First-principles data

Compound & Symmetry & Functional & Cell volume per atom [Å^3/atom] \\
\hline
Ta3S & Pm-3n & LDA & 16 \\